DFT results

Formula & Symmetry & Case & Functional & Remark & Result \\
\hline
C6Al2Cl10N2S4 & P-1 & at 1.5 GPa & DFT-LDA & - & calculated smallest direct gap 0.780 eV \\
Ti$_2$CSb & P6$_3$/mmc & - & PET-OMat-S (machine-learned potential) & - & elastic constant C44 85.05 GPa; Poisson's ratio (Hill average) 0.269; longitudinal speed of sound in a polycrystal 5.929 km/s; transverse speed of sound in a polycrystal 3.333 km/s; elastic Debye temperature 446.7 K \\
PbBi$_2$O$_6$ & P-31m & - & MACE-MPA-0 (machine-learned potential) & - & shear modulus (Hill average) 30.77 GPa; Young's modulus (Hill average) 79.96 GPa; elastic constant C11 159.4 GPa; elastic constant C12 86.79 GPa; elastic constant C13 40.36 GPa; elastic constant C33 56.65 GPa \\
NbPt$_3$ & I4/mmm & -1.2% biaxial strain in the (001) plane & DFT (PBEsol) & doubtful: the average over energy may be far from the value at the Fermi level itself, and can even change the other way & density of states within about 0.2 eV of the Fermi level 0.517 states/eV per atom \\
ZrInAl2 & P4/mmm & - & MACE-MPA-0 (machine-learned potential) & without LO-TO splitting & highest zone-center phonon frequency 267 cm-1 \\
IrRh$_3$Al$_{12}$ & Imm2 & +5.4% shear strain between [100] and [001] & SCAN & - & calculated band gap 0.00 eV \\
pyrite-type IrSe$_2$ & - & - & HSE06 hybrid DFT & - & Poisson's ratio (Hill average) 0.308; longitudinal speed of sound in a polycrystal 4.798 km/s; transverse speed of sound in a polycrystal 2.529 km/s; elastic Debye temperature 320.9 K \\
lanthanum chromate(V) & I4$_{1}$/a, no. 88 & in the unit cell of LaMoO$_{4}$ & DFT (PBEsol) & - & density of states within about 0.4 eV of the Fermi level 0.392 states/eV per atom; spin polarisation near the Fermi level 95.71 %; largest spin moment on one atom 0.741 μB \\